Calculated properties

Hf2Zn in I4/mmm, #139, relaxed using the r2SCAN functional by r²SCAN => Fermi velocity averaged over the Fermi surface 4.84 ×10⁵ m/s
cubic Laves phase SrPd2, relaxed using the r2SCAN functional by r²SCAN => Fermi velocity averaged over the Fermi surface 5.29 ×10⁵ m/s
tetragonal Pt2Si, relaxed using the r2SCAN functional by GGA-PBEsol => Fermi velocity averaged over the Fermi surface 11.5 ×10⁵ m/s
Li2Tl in Cmcm, r2SCAN structure, axes a < c < b by r²SCAN => Fermi velocity averaged over the Fermi surface 9.57 ×10⁵ m/s
LiPt7 in Fm-3m, r2SCAN structure by HSE => Fermi velocity averaged over the Fermi surface 6.42 ×10⁵ m/s
Rh2As in Fm-3m, #225, relaxed using the r2SCAN functional by HSE => Fermi velocity averaged over the Fermi surface 9.97 ×10⁵ m/s
Li5Tl2 in R-3m, #166, relaxed using the r2SCAN functional by r²SCAN => Fermi velocity averaged over the Fermi surface 8.79 ×10⁵ m/s
Li3Zn2Sn4 in P6_3/mmc, #194, relaxed using the r2SCAN functional by r2SCAN + spin-orbit coupling => Fermi velocity averaged over the Fermi surface 6.35 ×10⁵ m/s
HfAs2 in Pnma, #62, crystal structure from r2SCAN, cell edges b, a, c in order of increasing length by r²SCAN => Fermi velocity averaged over the Fermi surface 4.89 ×10⁵ m/s
Lu2AlSi2 in Immm, #71, relaxed using the r2SCAN functional, a the shortest axis and c the longest by r2SCAN + spin-orbit coupling => Fermi velocity averaged over the Fermi surface 6.23 ×10⁵ m/s
Y2ReC2 in Pnma, #62, crystal structure from r2SCAN, cell edges b, a, c in order of increasing length by LAK => Fermi velocity averaged over the Fermi surface 3.74 ×10⁵ m/s
orthorhombic TiNiSi, crystal structure from r2SCAN, cell edges b, a, c in order of increasing length by r²SCAN => Fermi velocity averaged over the Fermi surface 2.40 ×10⁵ m/s
Mg3Au in P-3c1, #165, relaxed using the r2SCAN functional by r2SCAN + spin-orbit coupling => Fermi velocity averaged over the Fermi surface 8.65 ×10⁵ m/s
CaCdPb in P-62m, #189, relaxed using the r2SCAN functional by HSE => Fermi velocity averaged over the Fermi surface 5.47 ×10⁵ m/s
Ni2Zn3Ge in Fd-3m, #227, relaxed using the r2SCAN functional by r²SCAN => Fermi velocity averaged over the Fermi surface 6.30 ×10⁵ m/s
ScPtSi in Pnma, #62, crystal structure from r2SCAN, cell edges b, a, c in order of increasing length by GGA-PBEsol => Fermi velocity averaged over the Fermi surface 4.99 ×10⁵ m/s